DFT results

crystal  symmetry  case  method  result  experiment
Zr3NbO8  R-3m  -  PBEsol  unit-cell edge length a 3.564 angstrom; c-axis lattice parameter 34.86 angstrom; density 6.423 g/cm³; average nearest-neighbor distance ⟨dNN⟩ 2.167 angstrom; minimum first-shell coordination distance d_min of Zr 2.187 angstrom; distance from Zr to its farthest first-shell neighbor 2.213 angstrom  -
AlYO3  Imma  -1% (001) biaxial strain  PBEsol  unit-cell edge length a 5.145 angstrom; unit-cell parameter b 7.341 angstrom; c-axis lattice parameter 5.270 angstrom; density 5.469 g/cm³; average nearest-neighbor distance ⟨dNN⟩ 1.950 angstrom; minimum first-shell coordination distance d_min of Al 1.877 angstrom  unstrained AlYO3 (Pnma): density = 5.37 g/cm³ (298 K, Ce-activated)
PtIrMn6  P-6m2  +1.5% (0001) biaxial strain  PBE  unit-cell edge length a 5.276 angstrom; c-axis lattice parameter 4.006 angstrom; density 12.33 g/cm³; average nearest-neighbor distance ⟨dNN⟩ 2.447 angstrom; minimum first-shell coordination distance d_min of Ir 2.599 angstrom; distance from Ir to its farthest first-shell neighbor 2.642 angstrom  -
HfSnO4  Cmmm  +2% biaxial strain in the (001) plane  PBE  unit-cell edge length a 6.984 angstrom; unit-cell parameter b 7.035 angstrom; c-axis lattice parameter 3.186 angstrom; density 7.664 g/cm³; average nearest-neighbor distance ⟨dNN⟩ 2.095 angstrom; minimum first-shell coordination distance d_min of O 2.087 angstrom  -